Simulation summary

| Compound | Space group | Method | Result | lab value |
|---|---|---|---|---|
| tetragonal Cd₅TeS₄ | I-4m2, #119 | r2SCAN | density 5.01 g/cm³; energy above competing phases 24 meV/atom; cohesive energy 2.67 eV/atom | - |
| tetragonal La₄ThN₅ | I4/m, #87 | r2SCAN | density 7.77 g/cm³; energy above competing phases 2 meV/atom; cohesive energy 6.18 eV/atom; states at Fermi level 0.20 per eV per atom | - |
| tetragonal TiNi₆Ge | P4/mmm, #123 | r2SCAN | density 8.76 g/cm³; energy above competing phases 2 meV/atom; cohesive energy 4.91 eV/atom; states at Fermi level 0.33 per eV per atom | - |
| rhombohedral La₂N | R-3m, #166 | optB86b-vdW | density 6.31 g/cm³; energy above competing phases 45 meV/atom; states at Fermi level 1.14 per eV per atom | - |
| trigonal TlSn₂Te₃ | P-3m1, #164 | r2SCAN | density 6.93 g/cm³; energy above competing phases 9 meV/atom; cohesive energy 2.86 eV/atom; states at Fermi level 0.54 per eV per atom | - |
| 1T-ZrTe2 | P-3m1 | rVV10 | density 6.07 g/cm³; energy above competing phases -66 meV/atom; states at Fermi level 0.31 per eV per atom | density = 6.38 g/cm³ |
| monoclinic La₂ICl₅ | Cm, #8 | r2SCAN+rVV10 | density 3.39 g/cm³; energy above competing phases 154 meV/atom; cohesive energy 4.57 eV/atom | - |
| monoclinic OsSi₁₅C₁₆ | Cm, #8 | r2SCAN | density 3.96 g/cm³; energy above competing phases 142 meV/atom; cohesive energy 6.40 eV/atom | - |
| orthorhombic RbInTe | Cmcm, #63 | r2SCAN+rVV10 | density 4.71 g/cm³; energy above competing phases 9 meV/atom; cohesive energy 2.82 eV/atom | - |
| orthorhombic La₃AgN | Cmcm, #63 | r2SCAN | density 6.81 g/cm³; energy above competing phases 32 meV/atom; cohesive energy 4.62 eV/atom; states at Fermi level 0.88 per eV per atom | - |
| triclinic AgMnF₆ | P-1, #2 | r2SCAN+U | density 4.53 g/cm³; energy above competing phases -54 meV/atom | - |
| orthorhombic KCu₂VSe₄ | Ama2, #40 | r2SCAN | density 4.46 g/cm³; energy above competing phases -4 meV/atom; cohesive energy 3.75 eV/atom | - |
| rhombohedral CaGa₂As₂ | R-3m, #166 | r2SCAN | density 4.77 g/cm³; energy above competing phases -21 meV/atom; cohesive energy 3.48 eV/atom | CaGa2As2 (trigonal): density = 4.793 g/cm³ (200 K, calculated from X-ray cell) |
| orthorhombic MgV₂O₅ | Cmcm, #63 | r2SCAN | density 3.40 g/cm³; energy above competing phases 32 meV/atom; cohesive energy 5.89 eV/atom | - |
| rhombohedral Bi₆IrO₁₂ | R-3, #148 | r2SCAN | density 9.44 g/cm³; energy above competing phases 17 meV/atom; cohesive energy 4.07 eV/atom | - |
| tetragonal Cd₄BeSe₅ | I-4, #82 | r2SCAN | density 5.46 g/cm³; energy above competing phases 19 meV/atom; cohesive energy 2.85 eV/atom | - |